Crystal & Space group & System & Functional & Remark & Result \\
\hline
gaseous MoI5⁻ & - & triplet, anion of: molybdenum pentaiodide & B2GP-PLYP-D3(BJ)//ωB97X-D3(BJ) & the singlet is spin-contaminated, so the true gap is probably about twice this & singlet–triplet electronic energy gap (ES − ET) 0.33 eV \\
uncovered (110) surface of SnO2 in the rutile structure & - & reaction Sn* + SiF4(g) → [1 Si in Sn's place]* + SnF4(g) at a top Sn atom (originally bonded to 5 O), surface unit cell of 1.29 nm² & r2SCAN+rVV10 & not checked against measurements; sensitive to the slab's thickness & reaction energy for the conversion step 3.26 eV \\
short-circuited capacitor of tetragonal P4mm PbTiO3(001) with TiN(001) electrodes & - & 17 cation planes thick, ending in TiO2, rock-salt TiN strained to fit the film, abrupt single-domain model, planes counted from the interface that the polarization points away from & r2SCAN+rVV10 & not checked against measurements; the electrode is strained by up to 8.1% & Bader charge averaged over the cations in cation plane 7 2.29 e; Bader charge averaged over the cations in cation plane 8 1.43 e; Bader charge averaged over the cations in cation plane 9 2.28 e; Bader charge averaged over the cations in cation plane 10 1.43 e; Bader charge averaged over the cations in cation plane 11 2.28 e; Bader charge averaged over the cations in cation plane 12 1.43 e \\
gas-phase reaction AlH2Br → AlH2 + Br & - & - & a collision-limit estimate on ωB97M(2)//PBE0-D3(BJ) with Lindemann falloff & not checked against measurements & upper bound on the rate constant as log10(k/s⁻¹), 300 °C, 100 Pa N2 -27.0 \\
C54-TiSi2(111) slab with one Sb atom substituted at the Ti site 4.7 Å below its Si-terminated surface & - & shortest axis a, longest axis c & rev-vdW-DF2 & this method missed its lab check on pure metals; the clean surface is partly reconstructed & ΔE for host + SbH3(g) → host with Sb in place of one Ti + 3/2 H2(g) + Ti(s) 3.53 eV \\
dissociation of Rh(CH3CH(CH2)CH3)F3* into RhF3* and CH3CH(CH2)CH3* on Al/Rh-terminated RhAl(110) & - & - & optB88-vdW//rev-vdW-DF2 & this method puts whole depositions too far uphill & ΔrE for separately adsorbed species 1.33 eV \\
clean W(110) surface & - & tetrakis(dimethylamido)hafnium adsorbed on a full inhibitor layer of acetylacetone (enol) (bound by Hacac → C5H7O2* + ½ H2; 2.7 per nm²), 1.48 nm² surface unit cell & r2SCAN+rVV10 & - & shortest distance from the molecule's Hf to an inhibitor's H 3.19 angstrom; z-position of the precursor Hf relative to the top heavy atom of the undisturbed layer 3.6 angstrom; Bader charge of the adsorbate 0.02 e \\
NiSi & Pnma, no. 62 & Ru-on-Ni substitution (Ru_Ni) & r2SCAN & not checked against measurements & formation energy relative to the most stable Ru site in the extreme Ni-rich limit, where a native defect has zero formation energy 0.00 eV; formation energy relative to the most stable Ru site in the extreme Si-rich limit, where a native defect has zero formation energy 0.00 eV; formation energy relative to the most stable Ru site, at the midpoint of the chemical potential range 0.00 eV \\